Computed values

| Crystal | Symmetry | Theory | Result |
|---|---|---|---|
| ThU2O6 | Immm | r2SCAN meta-GGA | mass per unit volume 10.61 g cm⁻³; cohesion energy 7.60 eV per atom |
| MnGa2O4 | Imma, no. 74 | r2SCAN+U | mass per unit volume 5.74 g cm⁻³; signed distance to the hull of all other phases (positive above) 66 meV per atom |
| Li2Mn2O5 | P-1, no. 2 | r2SCAN meta-GGA | mass per unit volume 4.16 g cm⁻³; cohesion energy 4.78 eV per atom |
| Pb2TeO2F4 | C2/m, no. 12 | r2SCAN+rVV10 | mass per unit volume 6.81 g cm⁻³; signed distance to the hull of all other phases (positive above) 72 meV per atom; cohesion energy 4.02 eV per atom |